Q: What does r2SCAN with semicore states give for a Zn atom (bonded to 4 O at 1.95 to 2.04 Å) in a-InGaZnO (In:Ga:Zn = 1:3:6) (pristine, quenched model 6) (remark: such values missed their lab check; a learned potential made the glass)?
A: The ⁶⁷Zn quadrupole coupling constant (C_Q) is 19.9 MHz.

Q: What does LAK on r2SCAN geometries give for an O atom (bonded to 2 In and 2 Zn at 1.99 to 2.19 Å) in a-InGaZnO (In:Ga:Zn = 2:1:2) (pristine, quenched model 6) (remark: such values missed their lab check; a learned potential made the glass)?
A: The ¹⁷O quadrupole coupling C_Q (eQV_zz/h) is 1.62 MHz.

Task: estimate the PBEsol on HSE06 geometries result for the complex formed by a N monovacancy and Sc incorporated on the Ga sublattice in GaN (charge +2, spin 1/2, about Cs symmetry, nucleus: Sc with 3 N at 2.02 to 2.05 Å, part of the defect and with the most spin).
Answer: net spin within the atom's Voronoi cell 0.184 electrons

Q: What does r2SCAN molecular dynamics give for the sulfur recoil atom in MoS<sub>2</sub> (2H polytype, bonded to 3 Mo, 150-atom cell at 0 K, r2SCAN+rVV10 lattice, recoil about 3° off [0001] and 47° from a bonded neighbour, impact parameter 0.2 Å to the S atom 3.1 Å ahead, single trajectory at 32.6 eV recoil energy)?
A: The time to peak potential energy is 52.3 fs, the PKA displacement magnitude Δr at maximum E<sub>pot</sub> is 2.80 Å, the minimum Mo–Mo pair separation r<sub>min</sub> attained in the simulation box is 2.53 Å, the closest approach between any molybdenum atom and any sulfur atom in the cell is 1.72 Å and the minimum S–S pair separation r<sub>min</sub> attained in the simulation box is 1.48 Å.

Task: estimate the r²SCAN result for the complex formed by the O self-interstitial and H at an interstitial site in cubic Y<sub>2</sub>O<sub>3</sub> (Ia-3, cubic) (charge -1, C1 symmetry, local vibrational mode: the 3rd highest of 5, a bend or wag of H across its bond to O).
Answer: kinetic energy distribution (KED) fraction for the H atom in the defect 0.79, kinetic energy distribution (KED) fraction for the O atom in the defect 0.09, fractional contribution to the kinetic energy of the mode from one oxygen atom located 2.44 Å from the defect oxygen 0.06 and tilt of the defect H atom's oscillation direction away from ⟨111⟩ 10 °

Task: estimate the RPBE//rev-vdW-DF2 result for CH<sub>3</sub>CCH<sub>2</sub>* → CH<sub>3</sub>CCH* + H* on the Al-terminated Ni<sub>2</sub>Al<sub>3</sub>(10-11) surface.
Answer: activation energy from the adsorbed reactant 0.57 eV

Q: What does r2SCAN-D4//ωB97X-D3(BJ) give for the abstraction reaction Nb(CH<sub>3</sub>O)<sub>5</sub> + O → Nb(CH<sub>3</sub>O)<sub>4</sub>(HCHO) + OH in the gas phase (remark: the same calculation in ωB97M-V missed its lab check on transition metals' reaction enthalpies)?
A: The enthalpy of reaction at 298 K is -71.2 kJ mol⁻¹.

Q: What does PBEsol give for randomly placed Mn atoms on Ru sites in Ru (P63/mmc) (12.0 per 100 lattice sites, begun with parallel moments)?
A: The mass density is 12.3 g/cm³ and the ΔV/V<sub>0</sub> vs. the defect-free crystal with equal site count (uncertainty ≥ 0.5 percentage points) is -2.5 %.

Q: What does ωB97M-V//ωB97X-D3(BJ) give for the gas-phase oxidative addition of SiH<sub>4</sub> to Rh(CH<sub>2</sub>CHCH<sub>2</sub>)(CO)<sub>2</sub> to form RhH(CH<sub>2</sub>CHCH<sub>2</sub>)(SiH<sub>3</sub>)(CO)<sub>2</sub>?
A: The ratio of the Eckart tunneling-corrected to the uncorrected rate constant for the highest TS at 100 °C is 1, the ratio of the Eckart tunneling-corrected to the uncorrected rate constant for the highest TS at 200 °C is 1, the ratio of the Eckart tunneling-corrected to the uncorrected rate constant for the highest TS at 300 °C is 1 and the ratio of the Eckart tunneling-corrected to the uncorrected rate constant for the highest TS at 400 °C is 1.

Task: estimate the ωB97M-V/SMD//B3LYP-D4 with 12 explicit outer waters result for [Te(C<sub>6</sub>H<sub>4</sub>O<sub>2</sub>)(OH)<sub>2</sub>(H<sub>2</sub>O)]⁰(aq) (square pyramidal, singlet, ligand bound by 2 phenolic O; ligand, in any protonation state: catecholate).
Answer: total IAO charge on the outer water molecules 0.04 e

Task: estimate the r2SCAN+rVV10 result for acetylacetone (enol) adsorbed on AlN(10-10), with one F on each top Al and one H on each top N (non-dissociative adsorption, θ = 1.08 nm⁻²) (remark: not checked against measurements).
Answer: adsorption energy, negative when adsorption is favourable -0.81 eV

Q: What does r²SCAN give for Mn substituting for Sc at the coincidence interface of Al3Sc(111) with Ta-terminated WC-type TaN(0001) (one solute atom per 0.87 nm², matched at 1:4 surface cells, rotated by 0°, TaN strained by -1.6% and -1.6%) (remark: this method missed its lab check; an idealized interface, with no sites tried inside the TaN; the host has moments that may be an artifact; the conductor would break within itself first)?
A: The Rice-Wang ΔW<sub>sep</sub> per solute, solute retained on the cleaved TaN surface (< 0 embrittling) is 1.41 eV and the areal change in work of separation caused by the solute (negative if embrittling), solute on the TaN fracture surface is 0.26 J/m2.